Computed values

crystal  case  method  remark  core-level I 3d5/2 binding-energy shift (relative to I bonded to Si in gaseous SiH2I2, after adding the adsorbate-free surface's work function) [eV]  initial-state part of the I 3d5/2 shift (relative to I bonded to Si in gaseous SiH2I2, after adding the adsorbate-free surface's work function) [eV]  final-state (screening) part of the I 3d5/2 shift (relative to I bonded to Si in gaseous SiH2I2, after adding the adsorbate-free surface's work function) [eV]
CoSi2(111) (bare, Si-Co-Si termination)  I atom (bonded to Si, and to Co of the surface) of intact adsorbed SiH2I2, surface coverage 0.91 nm⁻²  r2SCAN ΔSCF on r2SCAN+rVV10 geometries  not checked against measurements; at best metastable, as a reacted form is lower  -0.88  1.90  -2.78